Calculations on a free-standing 2D crystal of TiCo$_2$Se$_3$ (P2$_1$/m) (layer count 1) with rVV10 yield a spin polarization near the Fermi level of -61.59 % and a maximum atom-resolved spin moment of 1.547 Bohr magnetons. With HSE06, we obtain for the TiPd$_2$Zn$_3$(110) surface (P4mm) (4.5 Å thin film) (remark: doubtful) a spin polarization near the Fermi level of -7.67 %. With r2SCAN+rVV10, we obtain for a free-standing 2D crystal of VSe$_5$ (Cmcm) (layer count 1) a spin polarization near the Fermi level of 36.58 % and a maximum atom-resolved spin moment of 1.288 Bohr magnetons. With HSE06, we obtain for a (10-10) film of GdPt2In (about 8 Å thick, with Y for the outermost Gd) a spin polarization near the Fermi level of 3.54 % and a maximum atom-resolved spin moment of 7.029 Bohr magnetons. With TM, we obtain for a substitutional Li impurity at the Ni site (Li$_{Ni}$) (site 2 of 2) in CoNi$_3$Al$_4$ (Pmmm) (site fraction 1/12) a spin polarization near the Fermi level of 0.73 % and a maximum atom-resolved spin moment of 0.483 Bohr magnetons. Calculations on the CrIr(110) surface (P4/mmm) (13.1 Å thin film) with PBEsol (remark: doubtful) yield a spin polarization near the Fermi level of 9.34 % and a maximum atom-resolved spin moment of 2.064 Bohr magnetons. Calculations on a film with its surfaces parallel to the (010) planes of FePd$_5$ (ca. 11 Å thick, outermost palladium exchanged for nickel) with HSE03 yield a spin polarization near the Fermi level of -41.43 % and a maximum atom-resolved spin moment of 3.699 Bohr magnetons. With WC, we obtain for a neutral missing Sr atom (Va$_{Sr}$) (site 2 of 2) in Sr$_4$MoVO$_8$ (Cmmm) (calculated in a cell of 28 atoms) (remark: doubtful) a spin polarization near the Fermi level of 54.11 % and a total spin magnetic moment of the cell of 2.455 Bohr magnetons. Calculations on a substitutional Mn impurity at the Cu site (Mn$_{Cu}$) in orthorhombic SrCuO$_2$ (site fraction 1/8) with r2SCAN (remark: doubtful) yield a spin polarization near the Fermi level of 18.72 % and a total spin magnetic moment of the cell of 3.974 Bohr magnetons. Calculations on a sheet of NbCo2Te3 (P21/m) (1 layer) with rVV10 (remark: doubtful: differences from other cells or methods may come from unequal k-meshes, smearings or other settings) yield a spin polarization near the Fermi level of -41.90 %. With PBEsol, we obtain for Fe substituting for Cu in CeCu2In (Fm-3m) (1 in 16) (remark: doubtful) a spin polarization near the Fermi level of -25.82 % and a total spin magnetic moment of the cell of 0.149 Bohr magnetons. Calculations on a substitutional Ni impurity at the Co site (Ni$_{Co}$) in NbVCo$_2$ (P4/mmm) (site fraction 1/16) with PBEsol (remark: doubtful: the cells may be in different spin or electronic states, so their differences needn't come from the stated change) yield a spin polarization near the Fermi level of 5.08 %, a total spin magnetic moment of the cell of 1.982 Bohr magnetons and a maximum atom-resolved spin moment of 0.575 Bohr magnetons. With PBEsol, we obtain for the CrMn$_2$Si(110) surface (P4/mmm) (3.9 Å thin film) (remark: doubtful) a spin polarization near the Fermi level of -48.31 % and a maximum atom-resolved spin moment of 1.918 Bohr magnetons. With PBEsol, we obtain for CoTiSrBa$_3$O$_8$ (Amm2, orthorhombic) a spin polarization near the Fermi level of -64.59 %, a maximum atom-resolved spin moment of 0.663 Bohr magnetons and a ΔH$_{mix}$ relative to Sr$_4$TiCoO$_8$ (Cmmm) and Ba$_4$TiCoO$_8$ (Cmmm) of 12.36 meV per atom. Calculations on the RuCo$_2$CuAl$_4$(100) surface (I4/mmm) (3.9 Å thin film) with HSE06 yield a spin polarization near the Fermi level of 24.00 % and a maximum atom-resolved spin moment of 1.810 Bohr magnetons. Calculations on VMoSn$_3$Te$_{10}$ (Cm) with LDA (remark: doubtful: the smearing may have much effect on the result) yield a spin polarization near the Fermi level of 5.92 % and a maximum atom-resolved spin moment of 0.551 Bohr magnetons. Calculations on the Co$_7$Cu(100) surface (Imm2) (3.7 Å thin film) with r2SCAN (remark: doubtful) yield a spin polarization near the Fermi level of -76.13 %. With OFR2, we obtain for a substitutional Ge impurity at the In site (Ge$_{In}$) in UNi$_4$In (F$\bar{4}$3m) (site fraction 1/4) (remark: doubtful) a spin polarization near the Fermi level of 37.14 % and a total spin magnetic moment of the cell of 3.678 Bohr magnetons. With PBEsol, we obtain for the DyAgTe$_2$(001) surface (P$\bar{4}$2$_1$m) (4.7 Å thin film) a spin polarization near the Fermi level of -88.39 % and a maximum atom-resolved spin moment of 4.793 Bohr magnetons. With r2SCAN, we obtain for Gd substituting for W in W (Im-3m) (1 in 32) a spin polarization near the Fermi level of -2.13 %, a total spin magnetic moment of the cell of 7.026 Bohr magnetons and a maximum atom-resolved spin moment of 7.066 Bohr magnetons. Calculations on a substitutional Mn impurity at the Ni site (Mn$_{Ni}$) (next to 6 Te) in Ni$_2$SbTe$_3$ (P$\bar{3}$m1) (site fraction 1/12) with HSE06 yield a spin polarization near the Fermi level of 21.67 %, a total spin magnetic moment of the cell of 6.832 Bohr magnetons and a maximum atom-resolved spin moment of 4.403 Bohr magnetons. Calculations on a neutral Co interstitial in Ta2Co3Au2 (R-3m) (28-atom cell) with r2SCAN yield a spin polarization near the Fermi level of -14.56 %, a total spin magnetic moment of the cell of 9.808 Bohr magnetons and a maximum atom-resolved spin moment of 1.615 Bohr magnetons. Calculations on the (110) surface of Rh3NiGa2 (P4/mmm) (8.4 Å film) with r2SCAN+rVV10 (remark: doubtful) yield a spin polarization near the Fermi level of -18.64 %. Calculations on a (100) film of TiVAl2 (about 8 Å thick ({110} on the underlying tetragonal axes), with Tl for the outermost Al) with PBEsol (remark: doubtful) yield a spin polarization near the Fermi level of -13.86 % and a maximum atom-resolved spin moment of 0.356 Bohr magnetons.